A missing tin atom (v$_\text{Sn}$) in tetragonal rutile tin(IV) oxide (charge -2, spin 1, about Ci symmetry, nucleus: Sn with 6 O at 1.96 to 2.10 Å, 3.83 Å from the atom with the most spin, mean of 2 alike) was studied in r²SCAN on HSE06 geometries (remark: this charge is never the stable one; the isotropic part lacks core polarization), where its isotropic ¹¹⁹Sn hyperfine coupling a equals 17.8 MHz and its axial ¹¹⁹Sn hyperfine coupling b (A∥ = a + 2b) equals -0.21 MHz.